First-principles data

Compound & System & Method & Remark & Size of its energy difference between the two domains [eV] \\
\hline
(Y_Hf, V_O) defect pair at the 180° domain wall parallel to (100) in the polar orthorhombic Pca2₁ phase of HfO$_2$ & tetragonal mode preserved across the wall, polar layers in registry, q = +1, defect pair at (0.5, 0, 0.5) and (0.25, -0.25, 0.75) in the nonpolar parent cell, 3-fold coordinated O site, one pair per 51 Å² of wall & LDA on r²SCAN+rVV10 geometries & not checked against measurements; uncorrected for its images' field, which can attract the wall & 0.174 \\